DFT results

TASK on r2SCAN+rVV10 geometries predicts that a parallel-plate capacitor of wurtzite-type Al₀.₆₇Sc₀.₃₃N(0001) with both Mo(110) plates grounded (8 cation planes thick, ordered alloy with zigzag chains of the rarer cation, bcc Mo strained to fit the film, abrupt single-domain model, with Nb in place of the metal of the electrode's first plane at its top interface) (remark: not checked against measurements; such voltages were far off in lab checks, mostly with the wrong sign) has a built-in voltage V_bi (top minus bottom electron barrier, D = 0) of -0.26 V.